Calculated properties

Crystal; Space group; Theory; Shear modulus [GPa]; Young's modulus [GPa]; Poisson ratio; Density [g/cm³]; Hydrostatic bulk modulus [GPa]; Universal anisotropy index
tetragonal Zr₅NbRh₄; #123; r2SCAN meta-GGA; 34.1; 95.5; 0.40; 8.79; 162; 2.6
cubic Zr₄CN₃; #221; r2SCAN meta-GGA; 171; 420; 0.23; 7.07; 256; 0.15
orthorhombic Ba₂CaRh; #71; r²SCAN+rVV10; 9.8; 24.0; 0.23; 4.16; 13.3; 0.97
SrPt3Ge; Cmcm; r2SCAN meta-GGA; 32.2; 89.4; 0.39; 12.8; 132; 1.8